low-density a-InGaZnO4 (ρ = 4.75 g/cm³), O atom (bonded to 2 In and 2 Zn at 1.91 to 2.18 Å), quenched sample no. 7, free of defects
functional: LAK on r2SCAN geometries
remark: such values missed their lab check; a learned potential made the glass
¹⁷O QCC (C_Q): -3.47 MHz